amorphous mixed oxide of indium, gallium and zinc in the atomic proportions 10:1:1, In atom (bonded to 5 O; to 6 O without the defect; 3.63 Å from the defect) at interstitial H (charge -1; as H on metal; nearest metals In at 1.7 Å, In at 2.2 Å, Zn at 2.3 Å, Zn at 3.4 Å and In at 3.5 Å); LAK on r2SCAN geometries (remark: such values missed their lab check, which had only other elements; a learned potential made the glass; usually not the lowest form at this charge; includes a lasting rearrangement of the glass); ¹¹⁵In NQCC (C_Q): 225 MHz
amorphous mixed oxide of indium, gallium and zinc in the atomic proportions 2:1:2, In atom (bonded to 5 O; 2.83 Å from the defect) at an O vacancy holding two H (charge +2; as one H on metal and a hydroxyl; the missing O was bonded to 1 In, 1 Ga and 2 Zn; nearest metals Zn at 1.8 Å, Zn at 2.0 Å, Ga at 2.2 Å, In at 2.9 Å and Zn at 3.3 Å); HSE06 on r2SCAN geometries (remark: such values missed their lab check, which had only other elements; a learned potential made the glass); ¹¹⁵In NQCC (C_Q): 232 MHz
underdense amorphous InGaZnO₄ of density 4.75 g/cm³, In atom (neighbours O at 2.06, 2.18, 2.25 and 2.32 Å; H at 1.72 Å; nearest metal Zn at 3.11 Å; 1.72 Å from the defect) at interstitial H (charge -1; as H on metal; nearest metals In at 1.7 Å, Zn at 3.2 Å, Ga at 3.4 Å, Ga at 3.7 Å and Zn at 3.8 Å); HSE06 on r2SCAN geometries (remark: such values missed their lab check, which had only other elements; a learned potential made the glass; usually not the lowest form at this charge); ¹¹⁵In NQCC (C_Q): -494 MHz; quadrupolar asymmetry parameter η_Q: 0.46
amorphous mixed oxide of indium, gallium and zinc in the atomic proportions 4:2:3, In atom (bonded to 6 O; to 5 O without the defect; 3.78 Å from the defect) at an O vacancy (charge +2; the missing O was bonded to 2 In and 1 Zn; nearest metals Zn at 2.0 Å, In at 2.4 Å, In at 2.6 Å, In at 3.1 Å and Zn at 3.1 Å); HSE06 on r2SCAN geometries (remark: such values missed their lab check, which had only other elements; a learned potential made the glass); ¹¹⁵In NQCC (C_Q): -195 MHz